## amorphous Al₂O₃/amorphous InGaZn₄O₇ heterostructure, Al atom (bonded to 4 O at 1.70 to 1.80 Å; 2.7 Å from the defect's centre; 1.4 Å into the amorphous InGaZn4O7 from the interface) at an O vacancy with added N (charge +2; spin moment 1 μB; 0.6 Å into the amorphous InGaZn4O7 from the interface) in a stack
PBEsol ΔSCF on HSE06 geometries results
remark: atoms' shifts narrowly missed their lab check; one small model of the interface; includes a wider rearrangement of the stack; the frozen core made Al's shifts 12% off in test molecules
Al 2p initial-state shift referenced to the same atom without the defect: 0.53 eV
contribution of final-state screening to the aluminum 2p XPS shift compared with the same atom without the defect: -0.11 eV